DFT results

crystal  symmetry  case  functional  remark  result
monoclinic HfO2  P2_1/c  complex of an oxygen vacancy and an oxygen vacancy (VO–VO), on the O site with 4 Hf neighbours at a mean 2.20 Å and the O site with 4 Hf neighbours at a mean 2.20 Å, net spin 0 μB at charge 0 and 1 μB at charge -1, in a metastable form at charge 0  HISS  the host also self-traps holes; such values missed their lab check  PL FWHM (0 K, hole capture, initial charge -1) 0.45 eV
cubic Y2O3  Ia-3  N on O's site, net spin 1 μB at charge +2 and 0 μB at charge +1  HISS  one charge is never the lowest (negative U); the spin is unsure; such values missed their lab check  PL FWHM (0 K, electron capture, initial charge +2) 0.60 eV
Si-I  -  complex of a substitutional nitrogen impurity and a substitutional boron impurity (NSi–BSi), net spin 0 μB at charge 0 and 1 μB at charge -1  HISS  such values missed their lab check  PL FWHM (0 K, hole capture, initial charge -1) 0.15 eV
wurtzite GaN  P63mc  B on Ga's site next to Li on Ga's site, net spin 1 μB at charge +1 and 0 μB at charge 0, in a metastable form at charge 0  DD-r2SCAN  the same atoms are lower as another defect; such values missed their lab check  PL FWHM (0 K, electron capture, initial charge +1) 0.40 eV
2H-AlN  -  vanadium substitutional on aluminum, net spin 1 μB at charge +1 and 2 μB at charge 0  hybrid DFT (HSE06)  such values missed their lab check  PL FWHM (0 K, electron capture, initial charge +1) 0.65 eV; PL FWHM (0 K, hole capture, initial charge 0) 0.63 eV
alpha-Al2O3  -  germanium substitutional on aluminum (GeAl), net spin 1 μB at charge 0 and 0 μB at charge -1  DFT (r2SCAN)  one charge is never the lowest (negative U); such values missed their lab check  PL FWHM (0 K, hole capture, initial charge -1) 0.72 eV
monoclinic ZrO2  P21/c  Pd on Zr's site, net spin 1 μB at charge +1 and 0 μB at charge 0  DD-r2SCAN  the same atoms are lower as another defect; such values missed their lab check  PL FWHM (0 K, electron capture, initial charge +1) 0.51 eV